Computed values

## Cu in place of one Pt atom 4.0 Å below the Si-terminated PtSi(011) surface, axes b < a < c
rev-vdW-DF2 results
remark: this method missed its lab check on pure metals
energy to replace one platinum atom with copper using the elemental solids as reservoirs: 1.40 eV

## dissociation of adsorbed AlBr2I into AlBr2* and I* on Al-terminated Al3Ti(110)
r²SCAN+rVV10//rev-vdW-DF2 results
remark: this method puts whole depositions too far uphill
energy change of the surface reaction, each species adsorbed on its own: -0.02 eV

## an O vacancy with added 2 H near the interface of amorphous Al2O3 on bixbyite In2O3(001), 0.1 Å into the amorphous Al2O3 from interface 1
TASK results
remark: one site in one model; the passivant doesn't stay bonded at the defect; the defect moves or rebonds away from this site; includes a wider rearrangement of the stack; an unsure charge correction; its depth differs with its charge; the same calculation in HSE06 missed its lab check
(+4/+2) charge-transition level measured from the valence-band top of bixbyite In2O3: 2.33 eV

## the reaction NH3* + F* → NH2* + HF* on Mo(110) precovered with 10.7 F per nm², 1.12 nm² cell
r²SCAN+rVV10//rev-vdW-DF2 results
remark: the same calculation in rev-vdW-DF2 missed its lab check on clean surfaces' barriers; the layer rearranges into a higher form than its reference, and a lower one may exist; the layer has a lower arrangement that the search missed
E_act vs. separately adsorbed reactants: 1.14 eV

## Si(100)-(2×1), with one H on each dimer atom, butanethiol adsorbed, 1.18 nm² cell
rev-vdW-DF2//r²SCAN+rVV10 results
remark: not checked against measurements
E_ads of the molecule (negative = bound): -0.38 eV

## gaseous TaCl2Br3, name: tribromodichlorotantalum
ωB97X-D3(BJ) results
Hirshfeld atomic charge of Ta: 0.53 e
Hirshfeld q_min(Cl): -0.15 e
most positive stockholder (Hirshfeld) charge of any Cl atom: -0.10 e
Hirshfeld q_min(Br): -0.14 e
most positive stockholder (Hirshfeld) charge of any Br atom: -0.07 e

## gaseous MoOCl4, name: tetrachlorooxomolybdenum
binary-encounter-Bethe (BEB) theory on Hartree-Fock orbitals with an ωB97M-V threshold results
remark: not checked against measurements; Hartree-Fock's electronic state may differ from DFT's
total electron-impact ionization cross section at 12 eV: 0.0980 Å²
total electron-impact ionization cross section at 15 eV: 1.27 Å²
total electron-impact ionization cross section at 20 eV: 4.96 Å²
total electron-impact ionization cross section at 30 eV: 10.4 Å²
total electron-impact ionization cross section at 50 eV: 15.0 Å²
total electron-impact ionization cross section at 70 eV: 16.1 Å²

## a-Si3N4 with an areal density of 4.3 per nm² for NH2 and 4.3 per nm² for NH, Hf(NO3)4 adsorbed on a full inhibitor layer of acetic acid (bound by AcOH + NH2* → C2H3O2* + NH3; 4.3 per nm²), less one molecule per cell,, supercell area 1.16 nm², p_gas = 10 Pa
transition-state theory on rev-vdW-DF2//r²SCAN+rVV10 results
remark: not checked against measurements; one patch of a glass that a learned potential made; the slab has a lower form; with estimated vibrations
log10 θeq of the intact molecule at 250 °C, neglecting reactions: -6.3

## hydroxylated α-Al2O3(0001) surface with 15.3 bridging OH groups per nm², band of the symmetric C-H stretch of CH3 bonded to O (3 modes per cell) at the reacting site after the step O-H* + Hf(OMe)4 → O-Hf(OMe)3* + MeOH, cell area 1.4 nm²
DFT (PBEsol) results
remark: such values missed their lab check in r2SCAN+rVV10; the product may have lower forms
intensity-weighted band center in the harmonic approximation: 2879 cm^-1

## Ge dangling bond bonded to two Si atoms and one Ge atom near the interface between SiO2 and fully relaxed Si0.5Ge0.5(001), 0.5 Å into the Si0.5Ge0.5 from interface 2, total charge 0, reaction: Ge• + H2 → Ge-H + H
LC-ωPBE results
remark: one path at one site in one model; the released atom ends up bonded, not free; the same calculation in HSE06 missed its lab check
TS energy referenced to the separated reactants, neutral dangling bond and gas-phase H2: 1.36 eV
ΔEFS vs. DB⁰ + H2(g): -0.13 eV
E(separated products) − E(separated reactants): 1.09 eV

## Si0.5Ge0.5(100)-(2×1) slab whose dimer atoms each carry one H, C atom (in CH3; bonded to 3 H, and to Si of the surface) of reacted GaMe3 (split into C2H6Ga (on Ge) and CH3 (on Si)), adsorbed at a surface density of 0.82 × 10¹⁴ per cm²
PBEsol ΔSCF on r²SCAN+rVV10 geometries results
remark: not checked against measurements; one random arrangement of the alloy; other products may be lower
C 1s CLS (ref.: C bonded to 3 H and Ga in GaMe3 gas): -0.64 eV

## reaction Si2* → 2 Si* on Ni-terminated δ-Ni2Si(100) (axes b < a < c)
harmonic transition-state theory on rev-vdW-DF2 results
remark: this method missed its lab check on barriers; the surface itself rearranges; the saddle has no imaginary mode on a rigid slab
log10 of the reverse rate coefficient in s⁻¹ per surface site at 300 °C, for unit coverages of the reacting species: 10.6

## a-InGaZnO4 at a low density of 5.24 g/cm³, Zn atom (bonded to 4 O at 1.90 to 2.05 Å), melt-quench model no. 1, without defects
LAK on r²SCAN geometries results
remark: such values missed their lab check; a learned potential made the glass
⁶⁷Zn quadrupolar coupling constant C_Q: 25.8 MHz

## magnesium-doped HfO2, monoclinic P21/c polymorph, 3.12% cation-site substitution, 1.56% of O sites vacant as compensation, unstressed, disorder represented by a single Hf31MgO63 quasirandom cell
HSE06 on r²SCAN+rVV10 geometries results
remark: not checked against measurements
relative energy (polar Pca2_1 phase = 0): -70.3 meV per formula unit

## gaseous RuI(CO)4, name: tetracarbonyliodoruthenium
ωB97M-V//ωB97X-D3(BJ) results
change in cation energy upon geometry optimization from the neutral structure: -0.29 eV
ΔE for anion relaxation from the neutral equilibrium structure: -0.46 eV

## reaction NH3* + F* → NH2* + HF* on β-Mo2N(001)
non-spin-polarized r²SCAN+rVV10//rev-vdW-DF2 results
remark: the same calculation in rev-vdW-DF2 missed its lab check; these minima needn't be the lowest
forward activation energy from the local minimum immediately preceding the transition state: 1.495 eV
reverse barrier from the local minimum just after the transition state: 0.047 eV

## clean NiSi(010) slab (Miller indices referred to the Pnma cell with b shortest), surface Si atom (bonded to 4 Ni and Si, and to Cl and Hf of the adsorbate; 0.1 Å below the adsorbate-free surface's top heavy atom) beside intact adsorbed HfCl4, adsorbed at a surface density of 0.89 × 10¹⁴ per cm²
r²SCAN on r²SCAN+rVV10 geometries results
remark: the thin slab distorts; the surface is metastable, as it has a lower form
Q_Bader of Si (ground state): 0.66 e
Bader charge of Si with the core hole (hole charge included): -0.07 e

## an isolated pair of neutral Co and La atoms, lowest electronic state found, the interaction energy over the bare nuclei's repulsion
scalar-relativistic r²SCAN results
remark: not checked against measurements
screening function φ(0.7 Å): 0.0214
screening function φ(0.8 Å): 0.0143
screening function φ(0.9 Å): 0.00929

## layered hexagonal phase of GaN containing magnesium at 4.17% and niobium at 2.08% of the cation sites, constrained to stay flat, unstressed, disorder represented by a single Ga45Mg2NbN48 quasirandom cell
DFT (PBEsol) results
remark: not checked against measurements
lattice parameter a: 3.322 angstrom
c: 4.704 angstrom

## aqueous-phase Si–N bond breaking by H3PO4 in silicon nitride modeled by the Si(NH2)2F-NHSiH3 cluster, no further explicit waters, etchant at 1 mol/L, associative path
ωB97M-V/SMD//B3LYP-D4 results
remark: this method missed its lab check; the change with temperature is unreliable; probably overstates the barrier, as another protonated group would leave first; ωB97M-V's Si-N barriers are far below those from measured etch rates
activation free energy at 80 °C (largest rise from the reactants or any earlier minimum, on or off the pathway): 51.6 kJ/mol
log10 of the reaction rate per bond in 1/s from the Eyring equation at 80 °C with 1 M etchant: 5.2
activation free energy at 160 °C (largest rise from the reactants or any earlier minimum, on or off the pathway): 50.8 kJ/mol
log10 of the reaction rate per bond in 1/s from the Eyring equation at 160 °C with 1 M etchant: 6.8

## gas-phase ion-pair formation e⁻ + Ru(allyl)Cl(CO)2 → Ru(allyl)Cl(CO)⁻ + CO⁺ + e⁻
ωB97M-V//ωB97X-D3(BJ) results
remark: not checked against measurements
Eth (thermochemical, 0 K): 13.59 eV

## gas-phase reaction Se(NHtBu)2 → Se(NHtBu) + NHtBu
PBE0-D3(BJ) results
Se-N bond distance to the departing ligand in the reactant complex: 1.829 angstrom
sum of Wiberg-Mayer bond orders to the leaving ligand: 0.95
relaxed force constant of the bond that breaks: 269 N/m
QTAIM charge of the leaving ligand in the reactant: -0.37 e
electronic dissociation energy to unrelaxed fragments: 228 kJ/mol

## step from cyclo[C(C(CH3)2)CHCHC(CH3)CHCH]* and O* (initial state) to cyclo[C(C(CH2)(CH3))CHCHC(CH3)CHCH]* and OH* (final state) on the Ru(0001) facet
harmonic transition-state theory on r²SCAN+rVV10//rev-vdW-DF2 results
remark: the same calculation in rev-vdW-DF2 missed its lab check on barriers
log10 k_fwd (s⁻¹ per site, unit coverages) at 200 °C: -2.7
log10 k_fwd (s⁻¹ per site, unit coverages) at 300 °C: 0.0
log10 k_fwd (s⁻¹ per site, unit coverages) at 400 °C: 1.9
log10 of the reverse rate coefficient in s⁻¹ per surface site at 300 °C, for unit coverages of the reacting species: 1.3

## bare Cu(111), ordered monolayer of the phosphonic acid C6H6F9O3P (R-PO(OH)2 → RPO3H* + ½ H2, R = 1H,1H,2H,2H-perfluorohexyl), 3.04 molecules per nm², 1 per cell
rev-vdW-DF2 results
remark: not checked against measurements
ΔE_rxn per molecule (vs uncoated surface + gas, negative if favourable): -1.63 eV
grafting energy per unit area from the vapour onto the ungrafted surface (negative = favourable): -5.0 eV/nm²
Φ_bare: 5.06 eV